Computed values

[AM05] MgTi₂C (P6₃/mmc): N(E) within ~0.2 eV of EF = 0.767 states/eV per atom
[r2SCAN0] Ga₃AlAs₄ (R3m): calculated max. energy gap near EF = 2.406 eV, calculated HOMO-LUMO energy gap ΔEHL = 2.406 eV; vs measured: Ga0.75Al0.25As (alloy, F-43m): band gap 1.81 eV (film, 300 K, direct, reflectivity)
[DFT (r2SCAN)] Zr₂BiO₂ (I4/mmm): N(E) within ~0.4 eV of EF = 0.293 states/eV per atom
[HSE06+D3(BJ)] Pt₅S₄Se₃Te₃ (P3m1), neutral Se-on-Pt antisite (site 1 of 5), 45-atom supercell, referenced to the pure elements (remark: doubtful: it includes the strain energy of another functional's geometry): energy of formation = 2.1 eV
[DFT-PBEsol] AlB2-type VB₂, vanadium-site Na, substituted fraction x = 1/8: N(E) within ~0.4 eV of EF = 0.336 states/eV per atom
[DFT (r2SCAN)] In₆Ga (C2/m): N(E) within ~0.4 eV of EF = 0.361 states/eV per atom
[DFT-PBEsol] Co₄PdNi₃ (C2/m), neutral Ni-on-Co antisite (next to 9 Co and 3 Ni), 32-atom supercell: N(E) within ~0.4 eV of EF = 1.167 states/eV per atom, spin polarisation of the electronic states near the Fermi level = -63.16 %, net spin magnetisation per cell = 34.74 μ_B, largest on-site spin moment = 1.758 μ_B
[DFT (r2SCAN)] CoAl (P2₁3): formation energy per atom = -0.3 eV atom⁻¹; vs measured: CoAl (CsCl type, Pm-3m): formation enthalpy -26.4 kcal/mol
[HSE06@PBE] (001) tetragonal CsReO₄ surface (I4₁/amd), 7.3 Å slab: calculated minimum direct energy gap = 6.033 eV
[DFT (LDA)] Sb₄S₃Se₃ (Pmc2₁), free-standing 2D crystal, 2-layer slab (remark: doubtful): E_vac − E_CBM = 4.8 eV
[MACE-MPA-0 (machine-learned potential)] (110) Hf₅NbRh₄ surface (P4/mmm), 9.3 Å slab: surface energy per unit area = 1.5 J m⁻²
[DFT (r2SCAN)] Cs4AcY3Te8 (C2/m): formation energy per atom = -1.7 eV atom⁻¹